DFT-PBEsol predicts that the point defect Fe_Co in rhombohedral Ta2CrCo3 (space group R-3m, No. 166) (1 in every 12 substituted) has a density of electronic states g(E) within roughly 0.4 eV on either side of the Fermi level of 1.232 states/eV per atom.
DFT-r2SCAN predicts that tetragonal Mn3Fe2Pd2Ni3 (space group P4mm, No. 99) has a density of electronic states g(E) within roughly 0.4 eV on either side of the Fermi level of 0.510 states/eV per atom, a spin polarization near EF of -49.08 % and a maximum local spin moment of 3.843 Bohr magnetons.
DFT-PBEsol gives monoclinic Zr3GeSi (space group C2/m, No. 12) a density of electronic states g(E) within roughly 0.4 eV on either side of the Fermi level of 0.698 states/eV per atom.
DFT-PBEsol predicts that the point defect Vac_Ni^× in cubic ZrPtNi4 (space group F-43m, No. 216) (24-site supercell) has a density of electronic states g(E) within roughly 0.4 eV on either side of the Fermi level of 1.194 states/eV per atom, a spin polarization near EF of -9.90 %, a net μ_spin per cell of 1.835 Bohr magnetons and a maximum local spin moment of 0.174 Bohr magnetons.
DFT-HSE06 gives the point defect In_Al (site 2 of 4) in orthorhombic TiWPt2Al4 (space group Pmm2, No. 25) (1 in every 16 substituted) a density of electronic states g(E) within roughly 0.4 eV on either side of the Fermi level of 0.371 states/eV per atom.
DFT (LDA) predicts that tetragonal Ca2MgPt7P3 (space group I-4m2, No. 119) has a density of electronic states g(E) within roughly 0.4 eV on either side of the Fermi level of 0.333 states/eV per atom.
DFT-HSE06 predicts that monoclinic CoNiB2 (space group C2/m, No. 12) has a density of electronic states g(E) within roughly 0.4 eV on either side of the Fermi level of 0.256 states/eV per atom.
DFT-r2SCAN gives the point defect Vac_Ca^× in tetragonal ordered Sr0.5Ca0.5RuGe (space group P4mm, No. 99) (24-site supercell) a density of electronic states g(E) within roughly 0.4 eV on either side of the Fermi level of 0.498 states/eV per atom.
DFT-r2SCAN predicts that the point defect Vac_B^× (9-fold site) in orthorhombic W3CoB3 (space group Cmcm, No. 63) (42-site supercell) has a density of electronic states g(E) within roughly 0.4 eV on either side of the Fermi level of 0.434 states/eV per atom.
vdW-DF-cx predicts that HfRh2Ga (space group P4/mmm) has a density of electronic states g(E) within roughly 0.4 eV on either side of the Fermi level of 0.492 states/eV per atom.
DFT-PBEsol gives the point defect Mg_Ca in monoclinic CaRuZn (space group C2/m, No. 12) (1 in every 12 substituted) a density of electronic states g(E) within roughly 0.4 eV on either side of the Fermi level of 0.604 states/eV per atom.
DFT (LDA) gives PdRh2Se4 (space group Fd-3m) a density of electronic states g(E) within roughly 0.4 eV on either side of the Fermi level of 0.538 states/eV per atom.